Within r2SCAN, Mg₄RbP₂As (space group P4/mmm, #123) (ε_[100] = +3.6%, uniaxial) is found to have a ΔE vs. the undeformed cell of 8.686 meV per atom and a uniaxial stress (tension positive) of 3.046 GPa.
Ca2Au2AsP (space group P3m1) (+3.6% shear strain between [0001] and [11-20]) was studied in PBEsol, where its ΔE vs. the undeformed cell equals 2.389 meV per atom and its σ_shear equals 1.012 GPa.
Within PBEsol, rocksaline MoMgN₂ (+4.5% shear, axes [0001] and [112̄0]) is found to have a ΔE vs. the undeformed cell of 10.84 meV per atom and a σ_shear of 8.047 GPa.
boron nitride (space group F4̄3m, #216) (ε_[001] = +1%, uniaxial) was studied in LDA, where its ΔE vs. the undeformed cell equals 1.352 meV per atom and its uniaxial stress (tension positive) equals 7.556 GPa.
Within rev-vdW-DF2, ZrS2 (space group P63mc) (-3% biaxial strain in the (0001) plane) is found to have a ΔE vs. the undeformed cell of 21.20 meV per atom and an average in-plane stress (tensile positive) of -5.199 GPa.
AlInSb₂ (space group P3m1, #156) (biaxially strained by -2.25% in the (0001) plane) was studied in PBEsol, where its ΔE vs. the undeformed cell equals 10.89 meV per atom and its average in-plane stress (tensile positive) equals -2.501 GPa.
Nb₂Cu₄TlKS₈ (space group Pm, #6) (biaxially strained by -1% in the (100) plane) was studied in PBEsol, where its ΔE vs. the undeformed cell equals 0.661 meV per atom and its average in-plane stress (tensile positive) equals -0.487 GPa.
rutile GeO2 (space group P42/mnm) (+1.8% shear strain between [001] and [100]) was studied in AM05, where its ΔE vs. the undeformed cell equals 1.322 meV per atom and its σ_shear equals 2.407 GPa.
BiIn₂SbSe₄ (space group P2/m, #10) (+1.6% (001) biaxial strain, out-of-plane dimension fixed) was studied in r2SCAN (remark: doubtful), where its ΔE vs. the undeformed cell equals 4.423 meV per atom.
Ca₆Se₃O₂ (space group C2/m, #12) (biaxially strained by -1% in the (001) plane) was studied in PBEsol, where its ΔE vs. the undeformed cell equals 1.615 meV per atom and its average in-plane stress (tensile positive) equals -1.161 GPa.
Within PET-OMat-S (machine-learned potential), Sc₄CaSrO₈ (space group F4̄3m, #216) (biaxially strained by +2.25% in the (110) plane) is found to have a ΔE vs. the undeformed cell of 9.192 meV per atom and an average in-plane stress (tensile positive) of 4.741 GPa.
Al3GaO6 (space group Pc) (-1% uniaxial strain along [010]) was studied in r2SCAN, where its ΔE vs. the undeformed cell equals 1.110 meV per atom and its uniaxial stress (tension positive) equals -4.186 GPa.
Y2ScInN4 (space group P4mm) (+2% biaxial strain in the (001) plane) was studied in PET-MAD-S 1.6 (machine-learned potential), where its ΔE vs. the undeformed cell equals 10.18 meV per atom and its average in-plane stress (tensile positive) equals 5.797 GPa.
Within PET-OMat-S (machine-learned potential), MoP (space group P-6m2) (+1% biaxial strain in the (11-20) plane) is found to have a ΔE vs. the undeformed cell of 4.546 meV per atom and an average in-plane stress (tensile positive) of 4.841 GPa.
silicon phosphide (space group C2/m, #12) (+3% uniaxial deformation along [010], cell otherwise fixed) was studied in rVV10, where its ΔE vs. the undeformed cell equals 8.907 meV per atom and its uniaxial stress (tension positive) equals 4.396 GPa.
Within LDA, AlSc₂F₉ (space group P3̄m1, #164) (-2.4% (0001) biaxial strain, out-of-plane dimension fixed) is found to have a ΔE vs. the undeformed cell of 13.43 meV per atom and an average in-plane stress (tensile positive) of -6.590 GPa.
Within PBEsol, AlInPSb (space group Pmm2, #25) (biaxially strained by -2% in the (001) plane) is found to have a ΔE vs. the undeformed cell of 6.233 meV per atom and an average in-plane stress (tensile positive) of -1.825 GPa.
GaS (space group R-3m) (-3% uniaxial strain along [11-20]) was studied in r²SCAN+D3(BJ), where its ΔE vs. the undeformed cell equals 7.354 meV per atom and its uniaxial stress (tension positive) equals -3.664 GPa.
LiNaTeO₄ (space group I4̄, #82) (ε_[110] = +2.4%, uniaxial) was studied in PBEsol, where its ΔE vs. the undeformed cell equals 0.622 meV per atom and its uniaxial stress (tension positive) equals 0.520 GPa.
Within r2SCAN, Al₂GaPSb₂ (space group P3m1, #156) (biaxially strained by +1.2% in the (0001) plane) is found to have a ΔE vs. the undeformed cell of 2.958 meV per atom and an average in-plane stress (tensile positive) of 1.491 GPa.
Al₄MgSr (space group P6/mmm, #191) (ε_[112̄0] = +2%, uniaxial) was studied in rVV10 (remark: doubtful: the k-mesh, or the interpolation on it, may be too coarse), where its ΔE vs. the undeformed cell equals 1.433 meV per atom and its uniaxial stress (tension positive) equals 1.364 GPa.
Within MACE-MPA-0 (machine-learned potential), SnGeO₄ (space group Pmmm, #47) (+4.5% uniaxial deformation along [100], cell otherwise fixed) is found to have a ΔE vs. the undeformed cell of 25.35 meV per atom and a uniaxial stress (tension positive) of 15.28 GPa.
PdF3 (space group R-3c) (+5.4% shear strain between [1-100] and [11-20]) was studied in MACE-MPA-0 (machine-learned potential), where its ΔE vs. the undeformed cell equals 2.752 meV per atom and its σ_shear equals 1.135 GPa.
Within PBEsol, Ga₃InP₃Sb (space group R3m, #160) (+1% (0001) biaxial strain, out-of-plane dimension fixed) is found to have a ΔE vs. the undeformed cell of 2.352 meV per atom and an average in-plane stress (tensile positive) of 1.572 GPa.
AlGaAsSb (space group R3m, #160) (-3% (0001) biaxial strain, out-of-plane dimension fixed) was studied in PET-OMat-S (machine-learned potential), where its ΔE vs. the undeformed cell equals 20.63 meV per atom and its average in-plane stress (tensile positive) equals -4.312 GPa.
HgCd₅Se₄Te₂ (space group P3m1, #156) (ε_[112̄0] = +4.5%, uniaxial) was studied in GAM, where its ΔE vs. the undeformed cell equals 6.146 meV per atom and its uniaxial stress (tension positive) equals 1.413 GPa.
Ca₃MgSr₂Ba₆ (space group Imm2, #44) (+1.5% uniaxial deformation along [100], cell otherwise fixed) was studied in r2SCAN, where its ΔE vs. the undeformed cell equals 0.807 meV per atom and its uniaxial stress (tension positive) equals 0.330 GPa.
Bi₄SnS₇ (space group P3̄m1, #164) (+2.4% uniaxial deformation along [112̄0], cell otherwise fixed) was studied in vdW-DF2, where its ΔE vs. the undeformed cell equals 3.822 meV per atom and its uniaxial stress (tension positive) equals 1.795 GPa.
Zn₂Mg₂S₃Te (space group Amm2, #38) (ε_[010] = -1.2%, uniaxial) was studied in MACE-MPA-0 (machine-learned potential), where its ΔE vs. the undeformed cell equals 0.627 meV per atom and its uniaxial stress (tension positive) equals -0.705 GPa.
cadmium diarsenide (space group I4₁22, #98) (ε_[001] = +0.8%, uniaxial) was studied in PBEsol, where its ΔE vs. the undeformed cell equals 0.294 meV per atom and its uniaxial stress (tension positive) equals 0.480 GPa.
MgSe2 (space group R-3m) (+3.6% biaxial strain in the (0001) plane) was studied in AM05, where its ΔE vs. the undeformed cell equals 16.10 meV per atom and its average in-plane stress (tensile positive) equals 2.778 GPa.
Zn₂GeTe₄ (space group I4̄2m, #121) (ε_[100] = -1.5%, uniaxial) was studied in MACE-MPA-0+D3(BJ) (machine-learned potential), where its ΔE vs. the undeformed cell equals 0.382 meV per atom and its uniaxial stress (tension positive) equals -0.280 GPa.